{"compound": "adsorbate-free CoSi2(111) cut to expose an intact Si-Co-Si sandwich layer", "system": "surface Co atom (bonded to 6 Si, and to C of the adsorbate; 0.5 Å below the adsorbate-free surface's top heavy atom) beside reacted CF2 (split into CF (on Co and Si) and F (on Si)), adsorbed at a surface density of 0.91 × 10¹⁴ per cm²", "method": "RPBE ΔSCF on r2SCAN+rVV10 geometries", "remark": "its lab check passed, but had no case like this; its calibration, in a metal, may not carry over; other products may be lower", "Co 2p3/2 XPS peak position on a Fermi-referenced binding-energy scale calibrated with one measured line [eV]": 778.32}